Calculated properties

crystal, symmetry, functional, remark, energy of mixing from Mg3Zn2 and Mg3Cd2 in the Immm structure [meV/atom]
Mg-Zn-Cd compound Mg3ZnCd, Cm, rMS-RPBEl, doubtful: the cell and its end members may not have kept one structure, 7.739